Calculated properties

Within PBEsol ΔSCF on r2SCAN+rVV10 geometries, a Zr atom (in C6H17N2OZr; bonded to 2 N and O, and to 2 O of the surface) of the adsorbed product of the step O-Zr(NEtMe)3* + H2O → O-Zr(NEtMe)2(OH)* + HNEtMe (earlier: Zr(NEtMe)4 binds at O-H and loses NEtMe as HNEtMe) on ZrO2(-111) (monoclinic, hydroxylated, bridging OH at 4.5 nm⁻²) (coverage 0.75 per nm²) (remark: its lab check passed, but had no case like this; its calibration, in a metal, may not carry over; the product may have lower forms; less sure for a transition metal in a compound) is found to have a Zr 3d5/2 core-electron binding energy (CEBE) from the adsorbate-free substrate's vacuum level on a scale anchored to one measured line of 185.31 eV.